Computed values

With r2SCAN+rVV10, we obtain for Rb2NiP2 (Cmcm) a Rb 4p PDOS per atom integrated over occupied states of 6.0, a rubidium 4p band centre (filled states only, valence band top at zero) of -12.65 eV, a Ni 3d PDOS per atom integrated over occupied states of 8.9, a nickel 3d band centre (filled states only, valence band top at zero) of -1.59 eV, a P 3p PDOS per atom integrated over occupied states of 4.0 and a phosphorus 3p band centre (filled states only, valence band top at zero) of -3.30 eV.